Computed values

DFT (r2SCAN) gives amorphous aluminum silicon oxide (Al0.7Si0.3O1.65) (remark: a learned potential made the glass) a formation energy of -3.039 eV/atom.
DFT (r2SCAN) predicts that amorphous Si95Mg5 oxynitride with 15% N (remark: a learned potential made the glass) has a formation energy of -2.554 eV/atom.
DFT (r2SCAN) predicts that amorphous Si-Sc-O (cation ratio Si:Sc = 86:14) (remark: a learned potential made the glass) has a formation energy of -2.992 eV/atom.
r2SCAN+D3 predicts that amorphous Sb23Ge10Si10Te57 (remark: a learned potential made the glass) has a formation energy of 0.018 eV/atom.
DFT (r2SCAN) predicts that amorphous Si84Ti10Sc6 oxynitride with 10% N (remark: a learned potential made the glass) has a formation energy of -2.739 eV/atom.
DFT (r2SCAN) predicts that amorphous AlSiSrON (21.2 at.% Al, 14 at.% Si, 4.8 at.% Sr, 51 at.% O and 9 at.% N) (remark: a learned potential made the glass) has a formation energy of -2.789 eV/atom.
r2SCAN+D3 gives amorphous As12Ge10Te78 (remark: a learned potential made the glass) a formation energy of 0.096 eV/atom.
r2SCAN+D3 gives amorphous Te-Si-Sb (14 at.% Si and 7 at.% Sb, balance Te) (remark: a learned potential made the glass) a formation energy of 0.048 eV/atom.
DFT (r2SCAN) gives amorphous Si54Al41La5 oxide (remark: a learned potential made the glass) a formation energy of -3.025 eV/atom.
DFT (r2SCAN) predicts that amorphous Al47Si29Ta19Ti5 oxide (remark: a learned potential made the glass) has a formation energy of -3.016 eV/atom.
DFT (r2SCAN) gives amorphous SiAlTiON (17.6 at.% Si, 17.2 at.% Al, 2.6 at.% Ti, 55.8 at.% O and 6.9 at.% N) (remark: a learned potential made the glass) a formation energy of -2.777 eV/atom.
DFT (r2SCAN) predicts that amorphous silicon strontium oxide (Si0.64Sr0.36O1.64) (remark: a learned potential made the glass) has a formation energy of -3.081 eV/atom.